Calculated properties

* the Wulff shape of hexagonal (P-3m1) La2O3, with water at a chemical potential of -1.5 eV from a free molecule's energy at 0 K, built from the faces (0001), (01-11), (10-10), (10-11), (11-20): r2SCAN+rVV10 (remark: not checked against measurements) contribution of (0001) facets to the total surface area 13 %, contribution of (10-10) facets to the total surface area 0.0 %, contribution of (01-11) facets to the total surface area 62 %, contribution of (10-11) facets to the total surface area 24 %, contribution of (11-20) facets to the total surface area 1.0 %